transition state for conversion of Sn(CH3)3(NH2) and NH3 into Sn(CH3)2(NH2)2 and CH4 by homogeneous vapor-phase protonolysis, reaction path with spin multiplicity 1; ωB97X-D3(BJ); Sn-C distance (breaking bond): 2.63 Å; Sn-C Mayer bond order (breaking bond): 0.47; H-N distance (breaking bond): 1.19 Å; H-N Mayer bond order (breaking bond): 0.55; Sn-N distance (forming bond): 2.19 Å; Sn-N Mayer bond order (forming bond): 0.52